Calculated properties

Q: What does HSE06 hybrid DFT give for tetragonal ordered Mg0.5Hg0.5S (space group I-42d)?
A: The calculated bandgap energy is 2.29 eV.

Q: What does SOGGA11 give for tetragonal NiPdB (space group P4/mbm) (1:1 superlattice)?
A: The calculated bandgap energy is 0.00 eV.

Q: What does BEEF-vdW give for ZrSnO4 (space group P-4m2) (1 + 1 superlattice)?
A: The calculated bandgap energy is 1.80 eV.

Task: estimate the HSE03 result for Mg3ZnS4 (space group P-43m).
Answer: calculated bandgap energy 3.87 eV

Q: What does HSE06 hybrid DFT give for tetragonal MnVRh2 (space group P4/mmm) (2:2 superlattice) (remark: not the ground state)?
A: The calculated bandgap energy is 0.00 eV.

Q: What does HISS+SOC give for monoclinic Sc2SeSF2 (space group P21/m) (4:4 superlattice)?
A: The calculated bandgap energy is 1.58 eV.

Q: What does HSE06+D3(BJ) give for hexagonal LuScH2Br4 (space group P-6m2) (1:1 superlattice)?
A: The calculated bandgap energy is 3.78 eV.

Q: What does HSE06 hybrid DFT give for tetragonal ordered HgSn0.5Ge0.5As2 (space group I-4)?
A: The calculated bandgap energy is 0.00 eV.

Q: What does HSE06+D3(BJ) give for Bi2Se2ICl (space group P3m1) (1 + 1 superlattice)?
A: The calculated bandgap energy is 1.59 eV.

Task: estimate the LDA (VWN) result for monoclinic LiTlBr2Cl2 (space group P21/m) (2:2 superlattice).
Answer: calculated bandgap energy 1.12 eV

Q: What does DD-RSH-CAM give for trigonal Pb2H2O2ClBr (space group P3m1)?
A: The calculated bandgap energy is 4.87 eV.

Q: What does WC give for orthorhombic Ag2SiSSe2 (space group Cmc21)?
A: The calculated bandgap energy is 0.66 eV.